Simulation summary

1. amorphous InGaZnO4 of low density (4.75 g/cm³), O atom (bonded to 1 Ga and 3 Zn; 3.24 Å from the defect) at interstitial H (charge -1; as a hydroxyl; nearest metals Ga at 2.4 Å, Ga at 2.5 Å, Zn at 2.5 Å, Zn at 3.2 Å and In at 3.4 Å): HSE06 on r²SCAN geometries (remark: such values missed their lab check; a learned potential made the glass; metals trap two of the electrons, and in HSE06 such forms are almost never as stable as charge +1; includes a lasting rearrangement of the glass) ¹⁷O NMR quadrupolar coupling parameter C_Q -2.06 MHz
2. tetragonal zinc tin oxide (Zn2SnO4) (P4_122), interstitial potassium (K_{i}): r²SCAN net atomic charge of K from Bader analysis, defect charge state +1 0.76 e
3. 4H-SiC (P63mc), Mn on Si's site, on the quasi-cubic site of Si, net spin 3 μB at charge 0 and 4 μB at charge -1: HSE (remark: such values missed their lab check) Franck–Condon energy EFC in final charge state 0, from the ground-state geometry of initial charge state -1 0.34 eV, Huang-Rhys parameter for charge state 0, from the relaxed geometry of charge state -1 4.4, effective phonon energy ħΩ in charge state 0, along the 0/-1 configuration coordinate 67 meV, Franck–Condon energy EFC in final charge state -1, from the ground-state geometry of initial charge state 0 0.37 eV, Huang-Rhys parameter for charge state -1, from the relaxed geometry of charge state 0 4.7, effective phonon energy ħΩ in charge state -1, along the 0/-1 configuration coordinate 71 meV
4. the gas-phase dissociative ionization e⁻ + Ge(OH)(OtBu) → Ge(OH) + OtBu⁺ (rearranged) + 2 e⁻: ωB97M-V//ωB97X-D3(BJ) (remark: not checked against measurements) Eth (thermochemical, 0 K) 9.84 eV
5. gas-phase ligand exchange Cu(iPr-amd) + AlCl3 → CuCl + Al(iPr-amd)Cl2, iPr-amd: N,N'-diisopropylacetamidinate: transition-state theory with Eckart tunneling on PBE0-D3(BJ)//ωB97X-D3(BJ) (remark: not checked against measurements; in ωB97M-V at 300 °C it's limited by collisions, so only an upper bound; overstated, as the saddle lies below the reactants; the pair may be trapped as a complex) log10 of the high-pressure-limit rate constant (cm³ molecule⁻¹ s⁻¹) at 100 °C -9.6, log10 of the high-pressure-limit rate constant (cm³ molecule⁻¹ s⁻¹) at 200 °C -9.6, log10 of the high-pressure-limit rate constant (cm³ molecule⁻¹ s⁻¹) at 300 °C -9.5, log10 of the high-pressure-limit rate constant (cm³ molecule⁻¹ s⁻¹) at 400 °C -9.5
6. cyclic adsorbate cyclo[CH2CH2CH2CH2CH2] on a Ru(10-11) slab: rev-vdW-DF2 (remark: this method missed its lab check) Ead (negative = bound) -0.67 eV, ΔE_form (ref. CH4(g) and H2(g)) 2.79 eV
7. θ-Al2O3 (C2/m), substitutional fluorine on the oxygen site (FO), charge 0, spin 1/2, on the O site with 3 Al at a mean 1.79 Å, about Cs symmetry, nucleus: Al with 6 O at 1.87 to 2.00 Å, 3.35 Å from the atom with the most spin, mean of 2 alike: PBEsol on HSE06 geometries (remark: this charge is never the stable one) aluminum-27 nuclear quadrupole coupling eQV_zz/h -2.72 MHz, spin-up minus spin-down electron count in the atom's Voronoi cell 0.005 electrons
8. decomposition of adsorbed CH3OH to adsorbed CH3 and adsorbed OH on the Ir(111) surface: optB88-vdW//rev-vdW-DF2 (remark: the same calculation in rev-vdW-DF2 missed its lab check) activation energy (Ea) relative to the adsorbed reactant state 2.13 eV, apparent activation energy relative to the gas-phase reactant 1.41 eV